DFT results

PF2* → PF* + F* on Ir(111); rev-vdW-DF2 (remark: this method missed its lab check); activation barrier from the adsorbed reactant: 0.98 eV
the reaction Mo(C6H6)2* → Mo(cyclo[CCHCHCHCHCH])(C6H6)* + H* on Si-terminated hexagonal MoSi2(10-11); optB88-vdW//rev-vdW-DF2 (remark: the same calculation in rev-vdW-DF2 missed its lab check); activation barrier from the adsorbed reactant: 1.24 eV; energy of the transition state relative to the gas-phase reactant: -0.11 eV
reaction CH3C* → CH3* + C* on Sc/Si-terminated ScSi(010) (axes c < a < b); RPBE//rev-vdW-DF2; activation barrier from the adsorbed reactant: 1.46 eV
C2H5(a) → CH3(a) + CH2(a) on the ruthenium (10-11) surface; RPBE//rev-vdW-DF2; activation barrier from the adsorbed reactant: 0.97 eV
WO2I2* → WO2I* + I* on W(110); optB88-vdW//rev-vdW-DF2 (remark: the same calculation in rev-vdW-DF2 missed its lab check); activation barrier from the adsorbed reactant: 0.19 eV; energy of the transition state relative to the gas-phase reactant: -5.09 eV
MoN* dissociation to Mo* and N* on the Mo(111) surface; RPBE//rev-vdW-DF2; activation barrier from the adsorbed reactant: 0.80 eV
the reaction AlH3Cl* → AlH3* + Cl* on Al-terminated γ-TiAl(110); r²SCAN+rVV10//rev-vdW-DF2 (remark: the same calculation in rev-vdW-DF2 missed its lab check; a bond is so stretched that an adsorbate may be little more than its pieces; the saddle has no imaginary mode on a rigid slab; the slab's lower magnetic state isn't used); activation barrier from the adsorbed reactant: 0.92 eV
CH3CH2CH3_ads → CH3CHCH3_ads + H_ads on silicon-terminated NiSi2(111); optB88-vdW//rev-vdW-DF2 (remark: the same calculation in rev-vdW-DF2 missed its lab check); activation barrier from the adsorbed reactant: 1.54 eV; energy of the transition state relative to the gas-phase reactant: 1.18 eV